Formula; Symmetry; System; Method; Remark; Result
orthorhombic ZrAu3 intermetallic; Pmmn; (100) surface plane, d_slab = 4.8 Å; r2SCAN; -; "mean nearest-neighbour distance 2.785 Å; vertical distance between the film's topmost and bottommost nuclei 3.091 Å; minimum interatomic distance 2.726 Å"
Y2AuCuSi2; P-6m2; Ni substituting for Cu, 1 in 4; PBEsol; -; ΔE_sub -0.43 eV
Ca6Pt5Ag intermetallic; -; film, in (010) orientation,, ~7 Å thick ({110} of the parent cubic lattice); PBEsol; -; "a 4.873 Å; cell parameter along the b axis 6.982 Å; mean nearest-neighbour distance 2.916 Å; separation of the outermost nuclei along the surface normal 5.129 Å"
orthorhombic ordered Mg0.5Zn1.5LaIn2; C222; point defect Ge_In (site 2 of 3), on 1 of 12 sublattice sites; r2SCAN; -; D(E) averaged from about 0.4 eV below to about 0.4 eV above E_F 0.320 states/eV per atom
rhombohedral barium scandium bismuth oxide Ba2ScBiO6; R-3; -; optB88-vdW; -; "calculated width of the largest electronic gap close to E_F 1.927 eV; calculated HOMO-LUMO gap 1.927 eV"
monoclinic ordered LuTa0.5Nb0.5O4; P2; point defect Sc_Lu (site 2 of 2), on 1 of 4 sublattice sites; r2SCAN; -; "a 4.974 Å; cell parameter along the b axis 5.649 Å; c-axis lattice parameter 5.180 Å; average distance from the dopant site to its 8 nearest neighbors 2.368 Å; atomic volume change ΔΩ/Ω_0 2.415 %"
ZrVSb; I4/mmm; (001) surface, 14.3 Å film; r2SCAN; -; work function 3.25 eV
LaYGe3; Cmcm; (001) surface, 8.0 Å film; LDA; doubtful; D(E) averaged from about 0.2 eV below to about 0.2 eV above E_F 0.594 states/eV per atom
monoclinic ordered In0.4Al0.6P0.2As0.8; Cm; -; MACE-MPA-0 (machine-learned potential); -; Debye temperature Θ_D from the average sound velocity 301.0 K
hexagonal GeNb3Ru3Si2; P-62m; -; PET-MAD-S 1.6 (machine-learned potential); -; "Voigt–Reuss–Hill shear modulus 83.58 GPa; VRH Young's modulus 221.2 GPa; C11 358.4 GPa; C12 131.1 GPa; C13 168.4 GPa; C33 244.0 GPa"
triclinic MoNbS3Se; P1; -; r2SCAN+D3(BJ); -; "a 3.293 Å; cell parameter along the b axis 5.705 Å; c-axis lattice parameter 6.386 Å; calculated density 5.271 g/cm³; mean nearest-neighbour distance 2.438 Å; Mo–neighbour distance averaged over the 6 closest atoms 2.456 Å"
orthorhombic N2OTaY; Ima2; -; MVS; -; electron effective mass 0.43 mₑ
SeSi2; -; neutral point defect Vac_Si (next to 4 Si) in a sheet, periodic cell with 24 atoms; BLYP; doubtful; EA 4.32 eV
monoclinic ordered Zr0.75Ti0.25O2; Pm; -; HSE06; -; "photon energy at which the absorption coefficient reaches 10 μm⁻¹ 5.133 eV; R at 589 nm 11.35 %; index of refraction n for 589 nm light 2.016; absorption index k at 589 nm 0.000; index of refraction n for 193 nm light 2.458; absorption index k at 193 nm 0.592"
trigonal CCr3N5Ti3; P3m1; point defect B_N (site 1 of 5), on 1 of 20 sublattice sites; r2SCAN+rVV10; not the ground state; "D(E) averaged from about 0.4 eV below to about 0.4 eV above E_F 0.358 states/eV per atom; spin polarization near the Fermi level 38.94 %; largest atomic spin magnetic moment 2.584 μB"
trigonal CN2Nb2V; P3m1; point defect S_C (6-fold site), on 1 of 8 sublattice sites; HSE06; -; D(E) averaged from about 0.4 eV below to about 0.4 eV above E_F 0.287 states/eV per atom